Calculations on UWN4 (space group P4/mmm, tetragonal) with PBEsol+SOC yield an electronic DOS in a window of about ±0.4 eV centered on the Fermi energy of 0.441 states/eV per atom.
With DFT-PBEsol, we obtain for the Nb_Ta[0] defect in ordered Ta0.25Nb1.75N (space group P3m1, trigonal) (48-atom cell, from the pure elements) a defect formation energy of -0.01 eV.
With hybrid DFT (HSE06), we obtain for a (100)-oriented KBiO2 surface (space group C2/c, monoclinic) (15.9 Å film) a computed energy band gap of 2.94 eV.
With DFT (r2SCAN), we obtain for the (001) surface of Li2Cu2TiS4 (space group I-42m) (5.6 Å film) a CBM depth below vacuum of 2.01 eV.
Calculations on the N_i[0] defect in KBaTa2O6 (space group Fm-3m, cubic) (30-atom cell, from the pure elements) with r2SCAN+SOC (remark: doubtful: it includes the strain energy of another functional's geometry) yield a defect formation energy of 3.22 eV.
With DFT-PBEsol, we obtain for a (100)-oriented sodium iodate surface (space group Pnma, orthorhombic) (6.4 Å film) a surface energy σ of 0.30 J/m².
With PET-OMat-S+D3(BJ) (machine-learned potential), we obtain for Sb6SeTe8 (space group C2/m, monoclinic) a K0 of 27 GPa.
Calculations on a (110)-oriented PtGaGe surface (space group F-43m, cubic) (6.3 Å film) with optB86b-vdW (remark: doubtful) yield an electronic DOS in a window of about ±0.2 eV centered on the Fermi energy of 0.347 states/eV per atom.
With PET-OMAD-S (machine-learned potential), we obtain for the (100) surface of TaW6 (space group I4/mmm) (4.8 Å film) a surface energy σ of 4.08 J/m².
With hybrid DFT (HSE06), we obtain for the Hf_Mo[0] defect in HfTiMoSi6 (space group P2, monoclinic) (36-atom cell) an electronic DOS in a window of about ±0.4 eV centered on the Fermi energy of 0.225 states/eV per atom.
Calculations on ordered Cd0.5Hg0.5S0.5Se0.5 (space group Pmn21, orthorhombic) with PET-OMAD-S (machine-learned potential) yield a K0 of 54 GPa.
With DFT-PBEsol, we obtain for NaPd3Si2 (space group Imm2, orthorhombic) an electronic DOS in a window of about ±0.4 eV centered on the Fermi energy of 0.245 states/eV per atom.
With r2SCAN+D3(BJ), we obtain for the S_W[0] defect in NbWMoS6 (space group P3m1, trigonal) (36-atom cell, from the pure elements) a defect formation energy of 6.45 eV.
Calculations on the N_O defect (3-fold site) in SrCuO2 (space group Cmcm, orthorhombic) (1 in 16) with DFT (r2SCAN) yield a lattice parameter a of 3.614 angstrom, a length of lattice vector b of 16.17 angstrom, a lattice constant c of 3.901 angstrom, a mean distance between the dopant and its 3 nearest neighbours of 1.891 angstrom and a ΔV_atom/V_atom of -0.015 %.
Calculations on the Cl_S defect (site 1 of 2) in Y8CP3S4 (space group R-3m, rhombohedral) (1 in 8) with DFT (r2SCAN) yield a lattice parameter a of 7.849 angstrom, a lattice constant c of 19.33 angstrom, a mean distance between the dopant and its 6 nearest neighbours of 3.082 angstrom and a ΔV_atom/V_atom of 0.543 %.
Calculations on the Vac_In[0] defect in Zr6MnIn2 (space group P-62m, hexagonal) (27-atom cell, from the pure elements) with DFT-PBEsol yield a defect formation energy of 2.78 eV.
With EV93, we obtain for a (110)-oriented Pb4SnS5 surface (space group I4/m, tetragonal) (19.7 Å film) a CBM depth below vacuum of 2.71 eV.
Calculations on a neutral Ga-on-P antisite in GaAl3PAs3 (space group Amm2) (64-atom cell) with hybrid DFT (HSE06) yield a computed energy gap between occupied and unoccupied states of 0.602 eV, a total magnetic moment per cell of 2 Bohr magnetons and a maximum atom-resolved spin moment of 0.328 Bohr magnetons.
With DFT (r2SCAN), we obtain for a (001)-oriented Ba2Cu4Zn5 surface (space group C2/m, monoclinic) (12.4 Å film) an average nearest-neighbor distance ⟨dNN⟩ of 2.586 angstrom, a slab thickness d between the centres of the outermost atoms of 11.72 angstrom and a shortest interatomic distance of 2.300 angstrom.
Calculations on the Fe_Cu defect in CuCr2Te4 (space group I41/amd, tetragonal) (1 in 4) with hybrid DFT (HSE06) yield a maximum atom-resolved spin moment of 3.511 Bohr magnetons.
Calculations on the (010) surface of Ag2SiSe3 (space group P21/c) (6.9 Å film) with HISS+SOC yield a computed energy band gap of 2.64 eV.
With PBEsol+SOC, we obtain for a (100)-oriented neptunium diarsenide surface (space group P4/nmm, tetragonal) (3.9 Å film) a surface energy σ of 1.34 J/m².
With HSE12, we obtain for SnGeTe3 (space group Ima2, orthorhombic) a computed energy band gap of 0.00 eV.
Calculations on W5Mo (space group P4/mmm) with MS0 (remark: doubtful: it includes the strain energy of another functional's geometry) yield a formation enthalpy of 0.00 eV atom⁻¹.